Calculated properties

gas-phase ZrH2F2 + SiH4 ligand-exchange product complex before dissociation into ZrH3F and SiH3F, S = 0 by ωB97X-D3(BJ) → Si-F bond distance (bond that forms during the reaction) 1.66 Å, Mayer bond order (MBO) of the Si–F bond created during the reaction 0.83
aluminum nitride (AlN), pair made of a Ca dopant on an Al site and a B dopant on an Al site, charge 0, spin 1/2, about Cs symmetry, nucleus: N with 1 B at 1.44 Å, 2 Al at 1.89 Å and 1 Ca at 2.25 Å, 3.36 Å from the atom with the most spin by PBEsol on HSE06 geometries → ¹⁴N Fermi contact hyperfine constant 1.05 MHz, nitrogen-14 anisotropic hyperfine parameter (A∥ − a)/2 1.98 MHz, ¹⁴N quadrupole coupling constant e²qQ/h 0.84 MHz, spin-up minus spin-down electron count in the atom's Voronoi cell 0.038 electrons
HCOOH* dissociation to COOH* + H* on (CH3)3CN/Mo(110) with 1.7 (CH3)3CN species/nm², in-plane cell area 1.75 nm² by RPBE//rev-vdW-DF2 → barrier height from the adsorbed reactant to the transition state 0.21 eV, reverse activation energy relative to the separately adsorbed products 0.89 eV
monoclinic HfO2 (space group P21/c), Tc on Hf's site, charge +2, spin 1/2, about C1 symmetry, nucleus: Hf with 7 O at 2.02 to 2.27 Å, 3.32 Å from the atom with the most spin by PBEsol on HSE06 geometries (remark: hardly checked against measurements for such a metal; the isotropic part lacks core polarization) → isotropic hyperfine coupling constant of ¹⁷⁷Hf 9.08 MHz, ¹⁷⁷Hf anisotropic hyperfine parameter b (A∥ = a + 2b) 0.84 MHz
clean hexagonal La2O3(0001), S atom (in SH; bonded to H, and to 3 La of the surface) of reacted H2S (split into SH (on La) and H (on O)), coverage 0.83 × 10¹⁴ cm⁻² by r2SCAN ΔSCF on r2SCAN+rVV10 geometries (remark: not checked against measurements; other products may be lower; a little less sure, as it converged slowly) → S 2p3/2 core-level shift with respect to S bound to 2 H atoms in gaseous H2S -4.13 eV, screening term in ΔE_B(S 2p3/2) relative to S bound to 2 H in H2S(g) -2.49 eV
reaction of VOCl3 with SiH2Cl2 to form VO(SiHCl2)Cl2 and HCl in the gas phase by ωB97X-D3(BJ) → length of the reacting V–Cl bond in the first reactant 2.12 Å, Mayer bond order of the first reactant's reacting vanadium–chlorine bond 1.12, Hirshfeld atomic charge on vanadium in reactant 1 0.45 e, second reactant's reacting H–Si bond length 1.47 Å, Mayer's bond order for the reacting hydrogen-silicon bond in the second-listed reactant 0.94
rhombohedral perovskite lanthanum aluminate, pair made of a Sr dopant on a La site and a Sr dopant on a La site, global-minimum configuration found for each charge state by HSE06 (remark: the pair may not be bound; not checked against measurements) → (0/2−) level relative to the valence band maximum 0.39 eV
Ar dopant at the fcc-Cu Σ17[001](410) STGB, A = 0.79 nm² per solute by r²SCAN (remark: only its sign was checked against measurements) → solute-induced change in the work of separation per solute atom in the Rice-Wang model, solute staying where cleavage leaves it (negative = embrittling) -3.47 eV, change in work of separation per unit area (solute left in its as-cleaved position) -0.70 J/m2
zinc-blende GaAs (space group F-43m), Mg on Ga's site next to Si on Ga's site, charge 0, Cs symmetry, local vibrational mode: the 6th highest of 6, mainly a stretch of As-Mg by r²SCAN → harmonic isotopic frequency shift on replacing ²⁴Mg with ²⁶Mg at the defect's Mg site -9.1 cm⁻¹
Ti substituting for Ru at the Σ7 (321)[-111] symmetric tilt grain boundary in CsCl-type RuAl, solute on the Ru site 1.4 Å away from the interface plane, boundary area of 1.00 nm² per solute atom by r²SCAN (remark: not checked against measurements) → segregation energy relative to a substitutional site in bulk RuAl (negative = favorable segregation) -0.61 eV
gas-phase abstraction Co(EtCp)2 + OH → Co(cyclo[C(CHCH3)CHCHCHCH])(EtCp) + H2O by ωB97M-V//ωB97X-D3(BJ) → quantum tunnelling correction factor at 100 °C from the Eckart model for the highest transition state 1, quantum tunnelling correction factor at 200 °C from the Eckart model for the highest transition state 1, quantum tunnelling correction factor at 300 °C from the Eckart model for the highest transition state 1, quantum tunnelling correction factor at 400 °C from the Eckart model for the highest transition state 1
reaction 2 MoCl5(g) + 10/3 (CH3)3CNH2(g) → Mo2N(s) + 10/3 CH3C(CH2)CH3(g) + 7/6 N2(g) + 10 HCl(g) by r2SCAN+rVV10//rev-vdW-DF2 (remark: this method missed its lab check, putting depositions too far uphill) → electronic energy change of the reaction, ΔE 6.32 eV, Gibbs free energy of reaction at 200 °C and 1 bar partial pressure of each gas -1.09 eV, Gibbs free energy of reaction at 300 °C and 1 bar partial pressure of each gas -2.36 eV, Gibbs free energy of reaction at 400 °C and 1 bar partial pressure of each gas -3.64 eV
ordered Hf0.5Zr0.5O2 (space group #7), pair made of a Ta dopant on a Hf site and a N dopant on an O site, polar orthorhombic phase, Hf and Zr in alternate (001) planes, charge -1, spin 1/2, on the O site with 2 Hf and 2 Zr at a mean 2.19 Å, about C1 symmetry, nucleus: Zr with 6 O at 2.07 to 2.28 Å and 1 N at 2.09 Å, 3.42 Å from the atom with the most spin by r2SCAN on HSE06 geometries → spin-up minus spin-down electron count in the atom's Voronoi cell 0.013 electrons
Cd-doped AlP (F-43m, 7.6×10²⁰ cm⁻³, 3.12% of Al sites substituted), periodic charge-neutral doping, pristine r2SCAN lattice constants, SOC not included by TASK on r2SCAN geometries (remark: not checked against measurements) → valence band maximum relative to the Fermi level 0.103 eV, depth of E_F below the CB edge 2.481 eV
hydroxylated α-cristobalite SiO2(101) (single silanols, 4.9 OH/nm²), band of the Si-O stretch of O bonded to Si and Sn (mixed with the Sn-O stretch of O bonded to Si and Sn; one mode per cell) at the reacting site after the step O-SiMe3* + Sn(NMe2)4 → O-Sn(NMe2)3* + SiMe3(NMe2) (earlier: SiMe3(NMe2) binds at O-H and loses NMe2 as HNMe2), in-plane cell area of 1.6 nm² by PBEsol (remark: the product may have lower forms) → average length of the stretching bonds 1.611 Å
CH3CH(CH3)OH on Ru(0001) with 9.8 preadsorbed CO per nm², in-plane cell area 1.02 nm² by r2SCAN+rVV10//rev-vdW-DF2 (remark: the same calculation in rev-vdW-DF2 missed its lab check on clean surfaces) → ΔE_ads (negative for stable adsorption) -1.25 eV, shift in adsorption energy vs. the clean surface (positive if weaker) -0.14 eV